{"compound": "PdK2C2", "space_group": "#164", "system": "+1% [0001] uniaxial strain", "method": "PET-OMAD-S (machine-learned potential)", "strain energy [meV per atom]": 1.849, "uniaxial stress (tension positive) [GPa]": 2.486}
{"compound": "rock-salt ZrN", "space_group": "Fm-3m", "system": "-3% biaxial strain in the (001) plane", "method": "CHGNet 0.3.0 (machine-learned potential)", "strain energy [meV per atom]": 20.58, "⟨σ∥⟩ (tension positive) [GPa]": -10.55}
{"compound": "NaMgAs", "space_group": "P4/nmm", "system": "+2% biaxial strain in the (001) plane, other dimensions held", "method": "DFT (PBEsol)", "strain energy [meV per atom]": 3.933, "⟨σ∥⟩ (tension positive) [GPa]": 1.549}
{"compound": "cubic TaKO3", "system": "(001) in-plane biaxial strain of +2.4%", "method": "DFT (PBEsol)", "strain energy [meV per atom]": 20.81, "⟨σ∥⟩ (tension positive) [GPa]": 10.54}